According to DFT-r2SCAN, [1-210] symmetric tilt grain boundary with (20-25) boundary plane in hcp Ti (remark: not checked against measurements; r2SCAN puts another bulk phase lower; may depend on the cell's size) has a work of separation to the crystal's plain, relaxed faces of 3.50 J/m².